Relaxed structures from a DFT study of P on O's site in Ga2O3 (C2/m); at a 3-fold site of O

They can include metastable forms, forms that only their symmetry keeps from distorting, and reference structures, such as a clean host or a free molecule. Many lattices were held, and may come from another functional. Learned potentials proposed many of the starting structures, and made any amorphous part.

A supercell with the defect (32 Ga, 47 O and 1 P atoms, charge +1), relaxed in r2SCAN:
80
Lattice="-7.5171 -1.5199 5.6388 -6.1283 7.5996 -0.0022 -4.7395 -7.5996 -5.6432" pbc="T T T"
O -8.826 -3.026 -5.308
Ga -6.901 -6.055 -4.58
Ga -6.946 -3.051 -4.604
O -5.01 -6.074 -4.281
O -11.148 -1.519 -4.257
Ga -4.03 -4.548 -3.971
Ga -10.154 -3.04 -3.997
Ga -10.154 0.002 -3.966
O -7.308 -7.613 -3.466
O -7.315 -4.557 -3.43
O -7.38 -1.547 -3.447
O -9.671 -6.1 -2.217
O -9.694 -3.047 -2.216
O -3.435 -1.581 -2.237
O -9.713 -0.009 -2.189
O -9.675 3.028 -2.203
Ga -6.849 -4.615 -1.663
Ga -6.965 -1.685 -1.68
Ga -13.001 -0.032 -1.686
Ga -6.964 1.687 -1.681
Ga -12.965 -3.067 -1.646
O -11.944 -4.564 -1.38
O -5.836 -3.122 -1.398
O -11.992 1.473 -1.393
O -5.822 3.122 -1.443
O -12.008 -1.534 -1.323
Ga -3.614 0.014 -1.208
Ga -10.115 -1.539 -1.063
Ga -10.114 1.524 -1.053
Ga -10.031 -7.589 -1.014
Ga -10.058 -4.555 -1.047
Ga -3.92 -3.064 -1.029
P -5.812 -0.001 -0.818
O -8.185 -4.557 -0.361
O -1.936 0.009 -0.364
O -14.287 -3.021 -0.335
O -8.274 -1.562 -0.329
O -14.292 -0.009 -0.339
O -8.269 1.544 -0.333
O -8.128 4.528 -0.347
O -10.23 -6.065 0.339
O -16.356 -1.515 0.343
O -10.264 -3.039 0.353
O -3.99 -1.666 0.399
O -10.311 -0.014 0.351
O -3.984 1.654 0.376
O -10.247 3.025 0.366
O -6.182 -0.001 0.882
Ga -8.361 -3.031 1.044
Ga -8.489 0.001 1.003
Ga -14.485 1.546 1.035
Ga -8.333 3.032 1.045
Ga -14.495 -1.521 1.068
Ga -8.293 6.036 1.067
O -6.398 3.024 1.344
O -12.566 -4.561 1.39
O -6.436 -3.021 1.368
O -12.591 1.539 1.369
O -12.619 -1.528 1.591
Ga -11.568 -3.056 1.667
Ga -5.306 -1.612 1.663
Ga -11.622 0.021 1.664
Ga -5.288 1.608 1.66
Ga -11.578 3.044 1.665
O -8.716 -4.531 2.191
O -8.62 -1.476 2.201
O -14.894 0.032 2.186
O -8.589 1.482 2.185
O -8.663 4.524 2.226
O -10.955 0.077 3.378
O -11.032 3.061 3.419
O -11.079 6.109 3.427
Ga -8.11 -1.492 3.965
Ga -8.204 1.528 3.976
Ga -14.355 3.103 3.958
O -7.157 0.035 4.201
O -13.307 4.577 4.253
Ga -11.429 1.551 4.589
Ga -11.416 4.558 4.6
O -9.511 1.551 5.282

A supercell with the defect (32 Ga, 47 O and 1 P atoms, charge +1), relaxed in HSE06:
80
Lattice="-7.5171 -1.5199 5.6388 -6.1283 7.5996 -0.0022 -4.7395 -7.5996 -5.6432" pbc="T T T"
O -8.824 -3.019 -5.297
Ga -6.904 -6.055 -4.578
Ga -6.944 -3.051 -4.601
O -5.013 -6.075 -4.28
O -11.149 -1.517 -4.268
Ga -4.039 -4.55 -3.974
Ga -10.163 -3.035 -4.002
Ga -10.165 0.003 -3.971
O -7.29 -7.615 -3.463
O -7.291 -4.556 -3.426
O -7.346 -1.546 -3.439
O -9.698 -6.099 -2.219
O -9.716 -3.047 -2.222
O -3.463 -1.582 -2.248
O -9.736 -0.009 -2.195
O -9.7 3.028 -2.206
Ga -6.844 -4.616 -1.659
Ga -6.954 -1.684 -1.671
Ga -12.994 -0.032 -1.683
Ga -6.954 1.687 -1.673
Ga -12.96 -3.067 -1.642
O -11.949 -4.563 -1.372
O -5.842 -3.124 -1.388
O -11.997 1.473 -1.387
O -5.828 3.125 -1.435
O -12.009 -1.535 -1.33
Ga -3.604 0.012 -1.231
Ga -10.116 -1.54 -1.071
Ga -10.116 1.524 -1.059
Ga -10.033 -7.588 -1.016
Ga -10.061 -4.554 -1.049
Ga -3.923 -3.065 -1.028
P -5.798 0 -0.795
O -8.189 -4.558 -0.37
O -14.297 -0.009 -0.351
O -1.946 0.012 -0.382
O -8.131 4.527 -0.359
O -14.292 -3.02 -0.345
O -8.276 -1.559 -0.337
O -8.27 1.54 -0.34
O -10.226 -6.066 0.353
O -10.26 -3.039 0.359
O -3.988 -1.685 0.413
O -16.354 -1.513 0.358
O -10.312 -0.014 0.357
O -3.983 1.674 0.392
O -10.243 3.017 0.375
O -6.16 0 0.888
Ga -8.357 -3.029 1.044
Ga -8.505 0.003 1.007
Ga -14.485 1.548 1.04
Ga -8.331 3.029 1.045
Ga -14.494 -1.521 1.071
Ga -8.296 6.031 1.073
O -6.394 3.029 1.342
O -12.562 -4.563 1.383
O -6.43 -3.025 1.366
O -12.59 1.539 1.361
O -12.609 -1.53 1.559
Ga -11.575 -3.058 1.655
Ga -5.306 -1.621 1.663
Ga -11.634 0.021 1.654
Ga -5.289 1.619 1.661
Ga -11.583 3.041 1.661
O -8.692 -4.526 2.194
O -8.595 -1.471 2.201
O -14.859 0.032 2.194
O -8.561 1.479 2.188
O -8.641 4.518 2.23
O -10.984 0.076 3.369
O -11.061 3.061 3.418
O -11.107 6.109 3.425
Ga -8.102 -1.488 3.967
Ga -8.196 1.528 3.981
Ga -14.348 3.105 3.961
O -7.165 0.035 4.228
O -13.313 4.581 4.258
Ga -11.432 1.552 4.59
Ga -11.42 4.557 4.601
O -9.514 1.556 5.27

A supercell with the defect (32 Ga, 47 O and 1 P atoms, charge +1), relaxed in PBEsol:
80
Lattice="-7.5171 -1.5199 5.6388 -6.1283 7.5996 -0.0022 -4.7395 -7.5996 -5.6432" pbc="T T T"
O -8.827 -3.026 -5.309
Ga -6.902 -6.057 -4.577
Ga -6.947 -3.052 -4.6
O -5.009 -6.074 -4.283
O -11.148 -1.518 -4.254
Ga -4.03 -4.548 -3.969
Ga -10.155 -3.038 -3.996
Ga -10.155 0.003 -3.965
O -7.316 -7.614 -3.466
O -7.326 -4.559 -3.43
O -7.388 -1.548 -3.446
O -9.664 -6.099 -2.216
O -9.688 -3.046 -2.216
O -3.424 -1.586 -2.242
O -9.708 -0.008 -2.19
O -9.669 3.029 -2.202
Ga -6.851 -4.616 -1.665
Ga -6.961 -1.681 -1.681
Ga -13 -0.033 -1.687
Ga -6.96 1.684 -1.683
Ga -12.965 -3.067 -1.647
O -11.948 -4.564 -1.38
O -5.839 -3.123 -1.399
O -11.995 1.473 -1.395
O -5.825 3.123 -1.446
O -12.012 -1.535 -1.317
Ga -3.602 0.012 -1.221
Ga -10.115 -1.538 -1.069
Ga -10.115 1.525 -1.056
Ga -10.031 -7.588 -1.016
Ga -10.061 -4.554 -1.05
Ga -3.924 -3.063 -1.031
P -5.798 0 -0.817
O -8.185 -4.557 -0.359
O -1.933 0.009 -0.364
O -14.287 -3.021 -0.333
O -8.272 -1.561 -0.329
O -14.291 -0.01 -0.338
O -8.267 1.544 -0.334
O -8.129 4.531 -0.346
O -10.231 -6.065 0.339
O -16.357 -1.515 0.343
O -10.311 -0.015 0.348
O -10.266 -3.038 0.351
O -3.994 -1.662 0.394
O -3.987 1.652 0.373
O -10.247 3.025 0.364
O -6.183 0.001 0.888
Ga -8.36 -3.03 1.046
Ga -8.488 0.002 1.005
Ga -14.484 1.547 1.039
Ga -8.332 3.032 1.047
Ga -14.496 -1.521 1.072
Ga -8.294 6.035 1.069
O -6.396 3.027 1.346
O -12.566 -4.562 1.391
O -6.434 -3.021 1.371
O -12.588 1.538 1.368
O -12.62 -1.528 1.61
Ga -11.569 -3.057 1.665
Ga -5.304 -1.612 1.665
Ga -11.621 0.02 1.664
Ga -5.286 1.612 1.663
Ga -11.579 3.044 1.666
O -8.721 -4.53 2.191
O -8.627 -1.477 2.202
O -14.901 0.033 2.187
O -8.592 1.484 2.185
O -8.673 4.525 2.226
O -10.944 0.08 3.375
O -11.027 3.058 3.419
O -11.074 6.109 3.428
Ga -8.105 -1.491 3.962
Ga -8.206 1.527 3.977
Ga -14.356 3.104 3.957
O -7.156 0.036 4.197
O -13.309 4.577 4.254
Ga -11.433 1.549 4.587
Ga -11.417 4.556 4.597
O -9.513 1.549 5.284

A supercell with the defect (32 Ga, 47 O and 1 P atoms, charge +1), relaxed in RPBE:
80
Lattice="-7.5171 -1.5199 5.6388 -6.1283 7.5996 -0.0022 -4.7395 -7.5996 -5.6432" pbc="T T T"
O -8.837 -3.032 -5.324
Ga -6.903 -6.057 -4.57
Ga -6.955 -3.052 -4.594
O -5.006 -6.073 -4.285
O -11.149 -1.519 -4.232
Ga -4.021 -4.545 -3.965
Ga -10.146 -3.043 -3.991
Ga -10.143 0.004 -3.959
O -7.357 -7.612 -3.463
O -7.373 -4.558 -3.425
O -7.446 -1.547 -3.447
O -9.608 -6.101 -2.22
O -9.643 -3.046 -2.218
O -3.381 -1.583 -2.242
O -9.661 -0.006 -2.191
O -9.624 3.03 -2.206
Ga -6.857 -4.613 -1.667
Ga -12.969 -3.068 -1.651
Ga -6.972 -1.677 -1.691
Ga -13.007 -0.033 -1.691
Ga -6.972 1.68 -1.693
O -5.818 3.117 -1.465
O -11.941 -4.566 -1.398
O -5.834 -3.117 -1.416
O -11.987 1.474 -1.417
O -12.009 -1.534 -1.315
Ga -3.605 0.013 -1.209
Ga -10.052 -4.555 -1.056
Ga -10.109 -1.536 -1.071
Ga -10.108 1.526 -1.057
Ga -10.021 -7.59 -1.023
Ga -3.917 -3.059 -1.04
P -5.807 0 -0.834
O -8.174 -4.555 -0.345
O -14.273 -3.021 -0.319
O -8.263 -1.562 -0.318
O -14.276 -0.011 -0.321
O -1.917 0.008 -0.349
O -8.259 1.546 -0.323
O -8.117 4.532 -0.332
O -10.242 -6.065 0.323
O -10.281 -3.038 0.344
O -16.37 -1.516 0.324
O -10.32 -0.016 0.342
O -4 -1.643 0.375
O -3.993 1.633 0.357
O -10.26 3.031 0.352
O -6.203 0 0.882
Ga -8.482 0 1.013
Ga -14.491 1.544 1.045
Ga -8.372 -3.032 1.056
Ga -14.503 -1.521 1.078
Ga -8.342 3.035 1.055
Ga -8.295 6.04 1.072
O -12.573 -4.559 1.407
O -6.441 -3.016 1.386
O -12.592 1.536 1.378
O -6.401 3.021 1.359
Ga -11.566 -3.052 1.676
Ga -5.298 -1.607 1.665
O -12.638 -1.527 1.667
Ga -11.614 0.018 1.675
Ga -5.28 1.604 1.666
Ga -11.575 3.045 1.671
O -8.766 -4.537 2.197
O -8.679 -1.482 2.211
O -14.959 0.03 2.186
O -8.646 1.489 2.189
O -8.719 4.531 2.23
O -10.899 0.08 3.375
O -10.974 3.056 3.413
O -11.016 6.108 3.422
Ga -8.108 -1.494 3.96
Ga -8.213 1.525 3.972
Ga -14.361 3.101 3.955
O -7.137 0.036 4.132
O -13.299 4.573 4.241
Ga -11.426 1.545 4.578
Ga -11.404 4.555 4.587
O -9.5 1.545 5.298
